First-principles data

gallium(III) phosphide, biaxial ε_∥ = +0.5%, (001) plane
functional: LDA
calculated band gap: 1.35 eV
observed: GaP (F-43m): band gap = 2.25 eV (p-type)